DFT results

Compound; Symmetry; Theory; Wavenumber of the lowest-lying optical phonon at the Brillouin zone centre (negative if imaginary) [cm⁻¹]
ordered AlP₀.₅As₀.₅; R3̄m, no. 166; DFT-PBE; 130.2
IrPtGe₂; Pmc2₁, no. 26; PET-MAD-S 1.6 (machine-learned potential); 49.49
Hf₃S₄Se₂; C2/m, no. 12; PET-MAD-S 1.6+D3(BJ) (machine-learned potential); 52.32
Mn₂Fe₃; Immm, no. 71; PET-OMat-S (machine-learned potential); 110.3